First-principles data

Compound	Space group	Method	Remark	Enthalpy of formation [eV per atom]	expt.
orthorhombic Hg5Se4Te	Imm2, #44	DFT-PBEsol	-	-0.18	-
hexagonal Ti3Pd3GeSi2	P-62m, #189	RPBE	doubtful: it includes the strain energy of another functional's geometry	-0.67	-
rhombohedral GeSi3O8	R3m, #160	DFT (LDA)	doubtful: it includes the strain energy of another functional's geometry	-2.64	-
hexagonal MoB2	P6_3/mmc, #194	PET-MAD-S 1.6 (machine-learned potential)	-	-0.46	MoB2 (hexagonal, P6/mmm): formation enthalpy -96.2 kJ/mol (298 K)
tetragonal Zn5STe4	I4/mmm, #139	DFT-PBE	-	-0.21	-
tetragonal Pb4SnTe5	I4/mmm, #139	PET-MAD-S 1.6 (machine-learned potential)	-	-0.48	-
cubic In2O	Pn-3m, #224	WC	-	-0.36	-
BiTaO4	P-4m2	DFT-PBE	-	-1.97	-
SnV3O7	P21/m	PBE+U	-	-2.29	-
tetragonal LaBiAl2O6	P4/nbm, #125	PBE+D3	doubtful: it includes the strain energy of another functional's geometry	-2.80	-
tetragonal PbTiO3	P4mm, #99	DFT-PBE	doubtful: it relaxed to a cell whose proportions differ from the given one's by over 8%	-2.34	formation enthalpy -1195 kJ/mol (298 K)
orthorhombic InBN2	Pmn2_1, #31	MACE-MPA-0+D3(BJ) (machine-learned potential)	-	-0.20	-